With ωB97M-V/SMD//B3LYP-D4, we obtain for the hydrolysis of the Si-Si bond in Si(OH)3-SiH3 (a cluster model of silicon) in aqueous solution (1 further explicit water, in pure water, associative path) (remark: this method missed its lab check; the change with temperature is unreliable) a Gibbs energy of activation at 80 °C taken as the largest increase from the reactants or any preceding minimum of 119.9 kJ/mol, a log10 of the Eyring rate constant per bond (s⁻¹) in pure water at 80 °C of -4.9, a Gibbs energy of activation at 160 °C taken as the largest increase from the reactants or any preceding minimum of 130.7 kJ/mol and a log10 of the Eyring rate constant per bond (s⁻¹) in pure water at 160 °C of -2.8. With ωB97M-V/SMD//B3LYP-D4, we obtain for the aqueous cleavage of the Si-O bond of SiH2(OH)-OSiH3 (a cluster model of hydrogen silsesquioxane) by H3PO4 (3 further explicit waters, etchant at 1 mol/L, associative path) (remark: this method missed its lab check; the change with temperature is unreliable) a Gibbs energy of activation at 80 °C taken as the largest increase from the reactants or any preceding minimum of 75.4 kJ/mol, a lg(k/s⁻¹) per bond from Eyring theory at 80 °C and c(etchant) = 1 mol/L of 1.7, a Gibbs energy of activation at 160 °C taken as the largest increase from the reactants or any preceding minimum of 92.3 kJ/mol and a lg(k/s⁻¹) per bond from Eyring theory at 160 °C and c(etchant) = 1 mol/L of 1.8. With ωB97M-V/SMD//B3LYP-D4, we obtain for the aqueous cleavage of the Sn-O bond of Sn(OH)3-OSn(OH)3 (a cluster model of SnO2) by HBr (3 further explicit waters, etchant at 1 mol/L, its parts already together, a path on which the metal first binds the new group) (remark: this method missed its lab check; the change with temperature is unreliable; the metal has fewer neighbors than in many solids, so may react far more easily than its film; the metal may hold too few waters; ωB97M-V's barriers on metals are below measured ones; forms with a further bridge, which can be much lower, were left out) a Gibbs energy of activation at 80 °C taken as the largest increase from the reactants or any preceding minimum of 50.4 kJ/mol and a log10 of the per-bond transition state theory rate in s⁻¹ at 80 °C with 1 M preformed etchant complex of 5.4. Calculations on the aqueous cleavage of the Zn-O bond of Zn(OH)(H2O)2-OSn(OH)3 (a cluster model of an oxide of In, Ga, Zn or Sn, such as IGZO or ITO) by F⁻ (3 further explicit waters, etchant at 1 mol/L, a path on which the metal first binds the new group) with ωB97M-V/SMD//B3LYP-D4 (remark: this method missed its lab check; the change with temperature is unreliable; the metal has fewer neighbors than in many solids, so may react far more easily than its film; the metal may hold too few waters; ωB97M-V's barriers on metals are below measured ones; forms with a further bridge, which can be much lower, were left out) yield a Gibbs energy of activation at 80 °C taken as the largest increase from the reactants or any preceding minimum of 39.6 kJ/mol and a lg(k/s⁻¹) per bond from Eyring theory at 80 °C and c(etchant) = 1 mol/L of 7.0. With ωB97M-V/SMD//B3LYP-D4, we obtain for the attack of H2SO4(aq) that breaks the Si–N bond of Si(OH)3-NHSiH3 (a cluster representing silicon nitride) (associative mechanism, 3 additional explicit waters, preformed etchant complex at 1 mol/L) (remark: this method missed its lab check; the change with temperature is unreliable; ωB97M-V's Si-N barriers are far below those from measured etch rates) a Gibbs energy of activation at 80 °C taken as the largest increase from the reactants or any preceding minimum of 41.0 kJ/mol, a log10 of the per-bond transition state theory rate in s⁻¹ at 80 °C with 1 M preformed etchant complex of 6.8, a Gibbs energy of activation at 160 °C taken as the largest increase from the reactants or any preceding minimum of 58.6 kJ/mol and a log10 of the per-bond transition state theory rate in s⁻¹ at 160 °C with 1 M preformed etchant complex of 5.9. Calculations on water attack on Si(OH)2F-H with Si–H bond rupture in aqueous media (3 additional explicit water molecules, pure water, associative mechanism) with ωB97M-V/SMD//B3LYP-D4 (remark: this method missed its lab check; the change with temperature is unreliable) yield a Gibbs energy of activation at 80 °C taken as the largest increase from the reactants or any preceding minimum of 95.2 kJ/mol, a log10 of the Eyring rate constant per bond (s⁻¹) in pure water at 80 °C of -1.2, a Gibbs energy of activation at 160 °C taken as the largest increase from the reactants or any preceding minimum of 108.9 kJ/mol and a log10 of the Eyring rate constant per bond (s⁻¹) in pure water at 160 °C of -0.2. Calculations on the aqueous cleavage of the Ti-O bond of TiF3-OTi(OH)3 (a cluster model of TiO2) by HF2⁻ (3 further explicit waters, etchant at 1 mol/L, a path on which the metal first binds the new group) with ωB97M-V/SMD//B3LYP-D4 (remark: this method missed its lab check; the change with temperature is unreliable; the metal has fewer neighbors than in many solids, so may react far more easily than its film; the metal may hold too few waters; ωB97M-V's barriers on metals are below measured ones; forms with a further bridge, which can be much lower, were left out) yield a Gibbs energy of activation at 80 °C taken as the largest increase from the reactants or any preceding minimum of 45.9 kJ/mol and a lg(k/s⁻¹) per bond from Eyring theory at 80 °C and c(etchant) = 1 mol/L of 6.1. With ωB97M-V/SMD//B3LYP-D4, we obtain for the aqueous cleavage of the Sn-O bond of Sn(OH)3-OSn(OH)3 (a cluster model of SnO2) by F⁻ (no further explicit waters, etchant at 1 mol/L, a path on which the metal first binds the new group) (remark: this method missed its lab check; the change with temperature is unreliable; the metal has fewer neighbors than in many solids, so may react far more easily than its film; the metal may hold too few waters; with so few waters the separated reactants lie too high, so the etchant seems too reactive; ωB97M-V's barriers on metals are below measured ones; forms with a further bridge, which can be much lower, were left out) a Gibbs energy of activation at 80 °C taken as the largest increase from the reactants or any preceding minimum of 111.7 kJ/mol and a lg(k/s⁻¹) per bond from Eyring theory at 80 °C and c(etchant) = 1 mol/L of -3.7. Calculations on the aqueous-phase oxidation of Si(OH)3-GeH3 (a cluster representing SiGe) at the Si-Ge bond by the HO2⁻ ion (extra explicit H2O: 3, etchant: 1 mol/L, reaction type: multistep oxidation) with ωB97M-V/SMD//B3LYP-D4 (remark: this method missed its lab check; the change with temperature is unreliable; ωB97M-V's barriers for Ge and SiGe are far above those from measured etch rates) yield a Gibbs energy of activation at 80 °C taken as the largest increase from the reactants or any preceding minimum of 40.9 kJ/mol and a lg(k/s⁻¹) per bond from Eyring theory at 80 °C and c(etchant) = 1 mol/L of 6.8. Calculations on the attack of NH3(aq) that breaks the Si–N bond of Si(NH2)3-N(SiH3)2 (a cluster representing silicon nitride) (3 extra explicit H2O, [etchant] = 1 M, associative pathway) with ωB97M-V/SMD//B3LYP-D4 (remark: this method missed its lab check; the change with temperature is unreliable; ωB97M-V's Si-N barriers are far below those from measured etch rates) yield a Gibbs energy of activation at 80 °C taken as the largest increase from the reactants or any preceding minimum of 129.9 kJ/mol and a lg(k/s⁻¹) per bond from Eyring theory at 80 °C and c(etchant) = 1 mol/L of -6.3. With ωB97M-V/SMD//B3LYP-D4, we obtain for the attack of HCl(aq) that breaks the Si–N bond of SiF3-NHSiH3 (a cluster representing silicon nitride) (associative mechanism, 3 additional explicit waters, preformed etchant complex at 1 mol/L) (remark: this method missed its lab check; the change with temperature is unreliable; ωB97M-V's Si-N barriers are far below those from measured etch rates) a Gibbs free energy barrier at 80 °C (largest rise from the reactants or any preceding minimum, including off-path minima) of 61.6 kJ/mol and a log10 of the per-bond transition state theory rate in s⁻¹ at 80 °C with 1 M preformed etchant complex of 3.8. With ωB97M-V/SMD//B3LYP-D4, we obtain for aqueous-phase Si–N bond cleavage by H2O in the silicon nitride model cluster SiF3-NHSiH3 (3 additional explicit water molecules, pure water, associative mechanism) (remark: this method missed its lab check; the change with temperature is unreliable; ωB97M-V's Si-N barriers are far below those from measured etch rates) a Gibbs energy of activation at 80 °C taken as the largest increase from the reactants or any preceding minimum of 33.7 kJ/mol, a log10 of the Eyring rate constant per bond (s⁻¹) in pure water at 80 °C of 7.9, a Gibbs energy of activation at 160 °C taken as the largest increase from the reactants or any preceding minimum of 45.9 kJ/mol and a log10 of the Eyring rate constant per bond (s⁻¹) in pure water at 160 °C of 7.4. With ωB97M-V/SMD//B3LYP-D4, we obtain for B–O bond scission by F⁻(aq) in the B(OH)2–OSi(OH)3 cluster model of borosilicate glass (3 extra explicit H2O, [etchant] = 1 M, associative pathway) (remark: this method missed its lab check; the change with temperature is unreliable) a Gibbs energy of activation at 80 °C taken as the largest increase from the reactants or any preceding minimum of 75.1 kJ/mol and a lg(k/s⁻¹) per bond from Eyring theory at 80 °C and c(etchant) = 1 mol/L of 1.8. With ωB97M-V/SMD//B3LYP-D4, we obtain for the aqueous oxidation of the Ge-H bond of GeH(GeH3)2-H (a cluster model of germanium) by H2O2 (no further explicit waters, etchant at 1 mol/L, one-step oxidation) (remark: this method missed its lab check; the change with temperature is unreliable; a closed shell was kept, though an open one is lower; B3LYP-D4 and ωB97M-V disagree, so the saddle may be misplaced; probably too high, as this functional overestimates saddles with a long O-O bond; ωB97M-V's barriers for Ge and SiGe are far above those from measured etch rates) a Gibbs energy of activation at 80 °C taken as the largest increase from the reactants or any preceding minimum of 168.9 kJ/mol and a lg(k/s⁻¹) per bond from Eyring theory at 80 °C and c(etchant) = 1 mol/L of -12.1. Calculations on aqueous Ge-Sn scission with F⁻ as the etching species (GeF3-SnH3 cluster for GeSn) (3 extra explicit H2O, [etchant] = 1 M, associative pathway) with ωB97M-V/SMD//B3LYP-D4 (remark: this method missed its lab check; the change with temperature is unreliable) yield a Gibbs energy of activation at 80 °C taken as the largest increase from the reactants or any preceding minimum of 127.7 kJ/mol and a lg(k/s⁻¹) per bond from Eyring theory at 80 °C and c(etchant) = 1 mol/L of -6.0. Calculations on the aqueous oxidation of the Si-H bond of Si(OSiH3)3-H (a cluster model of silicon's native oxide) by ClO⁻ (extra explicit H2O: 3, etchant: 1 mol/L, reaction type: multistep oxidation) with ωB97M-V/SMD//B3LYP-D4 (remark: this method missed its lab check; the change with temperature is unreliable) yield a Gibbs energy of activation at 80 °C taken as the largest increase from the reactants or any preceding minimum of 82.8 kJ/mol and a lg(k/s⁻¹) per bond from Eyring theory at 80 °C and c(etchant) = 1 mol/L of 0.6. Calculations on the reaction of H2SO4 with Si(OH)3–OSi(OH)3 (model compound for SiO2) that cleaves the Si–O linkage in aqueous solution (associative mechanism, 3 additional explicit waters, preformed etchant complex at 1 mol/L) with ωB97M-V/SMD//B3LYP-D4 (remark: this method missed its lab check; the change with temperature is unreliable) yield a Gibbs energy of activation at 80 °C taken as the largest increase from the reactants or any preceding minimum of 75.7 kJ/mol, a log10 of the per-bond transition state theory rate in s⁻¹ at 80 °C with 1 M preformed etchant complex of 1.7, a Gibbs energy of activation at 160 °C taken as the largest increase from the reactants or any preceding minimum of 93.4 kJ/mol and a log10 of the per-bond transition state theory rate in s⁻¹ at 160 °C with 1 M preformed etchant complex of 1.7. Calculations on aqueous Si–Si oxidation with HO2⁻ as the oxidant at the Si(OH)2-Si edge unit of a Si(100) cluster model (ten-atom Si cage, dangling bonds saturated with hydrogen) (extra explicit H2O: 3, etchant: 1 mol/L, reaction type: multistep oxidation) with ωB97M-V/SMD//B3LYP-D4 (remark: this method missed its lab check; the change with temperature is unreliable) yield a Gibbs energy of activation at 80 °C taken as the largest increase from the reactants or any preceding minimum of 33.2 kJ/mol and a lg(k/s⁻¹) per bond from Eyring theory at 80 °C and c(etchant) = 1 mol/L of 8.0. Calculations on the aqueous cleavage of the Si-Ge bond of SiH(OH)2-GeH3 (a cluster model of SiGe) by HF (3 further explicit waters, etchant at 1 mol/L, associative path) with ωB97M-V/SMD//B3LYP-D4 (remark: this method missed its lab check; the change with temperature is unreliable; ωB97M-V's barriers for Ge and SiGe are far above those from measured etch rates) yield a Gibbs energy of activation at 80 °C taken as the largest increase from the reactants or any preceding minimum of 63.5 kJ/mol and a lg(k/s⁻¹) per bond from Eyring theory at 80 °C and c(etchant) = 1 mol/L of 3.5. With ωB97M-V/SMD//B3LYP-D4, we obtain for the aqueous cleavage of the B-O bond of B(OH)2-OSi(OH)3 (a cluster model of borosilicate glass) by H3PO4 (3 further explicit waters, etchant at 1 mol/L, associative path) (remark: this method missed its lab check; the change with temperature is unreliable) a Gibbs energy of activation at 80 °C taken as the largest increase from the reactants or any preceding minimum of 63.7 kJ/mol, a lg(k/s⁻¹) per bond from Eyring theory at 80 °C and c(etchant) = 1 mol/L of 3.4, a Gibbs energy of activation at 160 °C taken as the largest increase from the reactants or any preceding minimum of 81.3 kJ/mol and a lg(k/s⁻¹) per bond from Eyring theory at 160 °C and c(etchant) = 1 mol/L of 3.2. Calculations on the reaction of H3PO4 with Ga(OH)F(H2O)–OGa(OH)2(H2O) (model compound for Ga2O3) that cleaves the Ga–O linkage in aqueous solution (3 added explicit waters, c(etchant) = 1 mol/L, via initial addition of the new group to the metal) with ωB97M-V/SMD//B3LYP-D4 (remark: this method missed its lab check; the change with temperature is unreliable; the metal has fewer neighbors than in many solids, so may react far more easily than its film; the metal may hold too few waters; ωB97M-V's barriers on metals are below measured ones; forms with a further bridge, which can be much lower, were left out) yield a Gibbs energy of activation at 80 °C taken as the largest increase from the reactants or any preceding minimum of 51.3 kJ/mol, a lg(k/s⁻¹) per bond from Eyring theory at 80 °C and c(etchant) = 1 mol/L of 5.3, a Gibbs energy of activation at 160 °C taken as the largest increase from the reactants or any preceding minimum of 52.3 kJ/mol and a lg(k/s⁻¹) per bond from Eyring theory at 160 °C and c(etchant) = 1 mol/L of 6.7. With ωB97M-V/SMD//B3LYP-D4, we obtain for the attack of HF(aq) that breaks the Si–N bond of Si(OH)3-NH2 (a cluster representing silicon nitride) (3 extra explicit H2O, [etchant] = 1 M, associative pathway) (remark: this method missed its lab check; the change with temperature is unreliable; ωB97M-V's Si-N barriers are far below those from measured etch rates) a Gibbs energy of activation at 80 °C taken as the largest increase from the reactants or any preceding minimum of 19.0 kJ/mol and a lg(k/s⁻¹) per bond from Eyring theory at 80 °C and c(etchant) = 1 mol/L of 10.1. Calculations on Si–O bond cleavage in Si(OH)3-OSi(OH)3 (a cluster model of SiO2) by aqueous F⁻ in the presence of NH4⁺ (associative mechanism, 3 additional explicit waters, preformed etchant complex at 1 mol/L) with ωB97M-V/SMD//B3LYP-D4 (remark: this method missed its lab check; the change with temperature is unreliable) yield a Gibbs energy of activation at 80 °C taken as the largest increase from the reactants or any preceding minimum of 58.8 kJ/mol and a log10 of the per-bond transition state theory rate in s⁻¹ at 80 °C with 1 M preformed etchant complex of 4.2. Calculations on the aqueous cleavage of the Si-H bond of SiH(SiH3)2-H (a cluster model of silicon) by water (helped by F⁻) (3 extra explicit H2O, [etchant] = 1 M, associative pathway) with ωB97M-V/SMD//B3LYP-D4 (remark: this method missed its lab check; the change with temperature is unreliable) yield a Gibbs energy of activation at 80 °C taken as the largest increase from the reactants or any preceding minimum of 126.3 kJ/mol and a lg(k/s⁻¹) per bond from Eyring theory at 80 °C and c(etchant) = 1 mol/L of -5.8.